Computed values

| crystal | case | functional | remark | result |
|---|---|---|---|---|
| amorphous Si3N4 with 4.3 NH2 and 4.3 NH per nm² | those unreacted N-H bonds that were held in place (7 per cell) around the step N-H* + HfCl4 → N-HfCl3* + HCl, 1.2 nm² cell | finite-field PBEsol | not checked against measurements; one small patch, and a learned potential made the glass; the product may have lower forms; each bond is taken as a local mode | summed infrared intensity of their stretches (after the step, field normal to the surface) 98 km/mol |
| bare (0001) surface of α-Al<sub>2</sub>O<sub>3</sub> | etch step CF3I(g) → CF3 (on 1 O) + I (on 1 Al), with the surface's O-Al and O-Al formed (CF3I breaking its C-I bond), simulation box with 1.37 nm² in-plane area | r²SCAN+rVV10 | the saddle may be that of another motion; charges from the smooth valence density | Bader charge of the reacting O atom at the transition state -1.59 e; Bader charge of the reacting Al atom at the transition state 2.44 e; Bader charge of the reacting C atom at the transition state 2.57 e; Bader charge of the reacting I atom at the transition state -0.73 e |
| reaction AlCpI2* → AlCpI* + I* on Al-terminated D023-ZrAl3(110) | - | r²SCAN+rVV10//rev-vdW-DF2 | the same calculation in rev-vdW-DF2 missed its lab check | activation barrier from the adsorbed reactant 0.09 eV; energy of the transition state relative to the gas-phase reactant -2.34 eV |
| short-circuited Pt(111)/HfO<sub>2</sub>(001)/Pt(111) capacitor with a polar Pca2_1 film | 8 cation layers thick, fcc Pt strained to match the film, abrupt interfaces, single domain, polarization referenced to cubic fluorite | PBEsol in Quantum ESPRESSO on r²SCAN+rVV10 geometries | not checked against measurements; the electrode is strained by up to 6.2%; an electrode reconstructed | out-of-plane electric field in the film (negative if it opposes the polarization) 3.1 MV/cm |
| amorphous In-Ga-Zn-O (In:Ga:Zn = 2:1:3) | O atom (neighbours Zn at 2.01 Å (which has 4 O), In at 2.13 Å (5 O), In at 2.16 Å (5 O), In at 2.23 Å (5 O); 2.6 Å from the defect) at an O vacancy holding two H (charge 0; as two H on metals; the missing O was bonded to 3 In and 1 Zn; nearest metals In at 2.0 Å, In at 2.1 Å, Zn at 2.5 Å, In at 2.6 Å and Zn at 3.2 Å) | r²SCAN | such values missed their lab check; a learned potential made the glass | quadrupole coupling C_Q of ¹⁷O -3.39 MHz; field-gradient asymmetry η 0.33 |
| H-decorated P_Si near the (001) Si–Si<sub>4</sub>O<sub>5</sub>N<sub>2</sub> interface | 3.5 Å from interface 1 on the Si side | HSE06 | one site in one model; its depth differs with its charge; not checked against measurements | binding energy (positive if bound) relative to interstitial H 5.5 Å into the Si (Fermi level at the VBM of Si) 0.12 eV; binding energy (positive if bound) relative to interstitial H 5.5 Å into the Si (Fermi level at mid-gap of Si) 0.57 eV; binding energy (positive if bound) relative to interstitial H 5.5 Å into the Si (Fermi level at the CBM of Si) 1.11 eV |
| adsorbate-free Si<sub>0.5</sub>Ge<sub>0.5</sub>(100) with p(2×2) dimer buckling | recoil ejection of Si from the surface, kick along the outward normal to the Si atom, which has 3 Si-Ge and 1 Si-Si bonds to the surface and lies 1.55 Å below the highest atom, 1.22 nm² cell at 0 K | r²SCAN | Bader's method divides the host's own bonds unreliably | Bader charge of the kicked Si (before the kick) 0.24 e; mean Bader charge of the Ge bonded to it (before the kick) -0.14 e; mean Bader charge of the Si bonded to it (before the kick) -0.15 e |
| amorphous In-Ga-Zn-O (In:Ga:Zn = 1:1:4) | Zn atom (bonded to 5 O; to 4 O without the defect; 2.64 Å from the defect) at interstitial H (charge -1; as a hydroxyl; nearest metals Ga at 2.5 Å, Zn at 2.6 Å, Zn at 2.6 Å, Zn at 2.9 Å and Ga at 2.9 Å) | r²SCAN | not checked against measurements; a learned potential made the glass; it may ionize in a larger cell; metals trap two of the electrons, and in HSE06 such forms are almost never as stable as charge +1; without the cell's charged background, about 0.2 eV higher per unit of positive charge; with the core hole its sign may differ | initial-state Zn 1s binding-energy shift (relative to its element's mean in the defect-free film) -0.20 eV; initial-state Zn 1s binding-energy shift (relative to the same atom without the defect) -0.23 eV |